OH-terminated α-cristobalite SiO2(101) bearing 4.9 single Si–OH groups per square nanometer, surface O atom (bonded to Si, and to Sb of the adsorbate; 0.1 Å below the adsorbate-free surface's top heavy atom) beside reacted Sb(NMe2)3 (turned into C6H19N3Sb (with H from the slab, on O)), areal coverage of 0.61 per square nanometer by r²SCAN ΔSCF on r²SCAN+rVV10 geometries (remark: its lab check passed, but had no case like this; other products may be lower; less sure, as electrons probably drifted into a level that the hole pulls down) -> O 1s core-level binding energy (CLBE, from the surface's pre-adsorption vacuum level, aligned to one measured peak) 535.62 eV, EB(O 1s) − EB(substrate O 1s) -2.35 eV, final-state (screening) contribution to the O 1s binding energy shift from the substrate line -0.85 eV
chlorinated monoclinic HfO2(-111), with 2.3 terminal Cl and 6.9 bridging Cl per nm², surface O atom (bonded to 4 Hf; 3.1 Å below the surface's top heavy atom; one of 3 alike) by HSE06 ΔSCF on r²SCAN+rVV10 geometries (remark: its lab check passed, but had no case like this) -> O 1s core-electron binding energy (CEBE) relative to vacuum after calibration to a single measured line 537.06 eV, EB(O 1s) − EB(substrate O 1s) 0.02 eV